First-principles data

compound	symmetry	case	method	vacuum work function [eV]
CoPdNiSi6	Imm2	(100) surface, 3.8 Å film	DFT (PBEsol)	4.6